[SG4] ordered HgS0.125Te0.875 (Fmm2): calculated energy gap between occupied and unoccupied states = 0.000 eV
[HSE06 hybrid DFT] PdZrWSe6, Se-site Cl (site 4 of 6) in a sheet, 1 in every 18 substituted (remark: doubtful): electron work function = 5.57 eV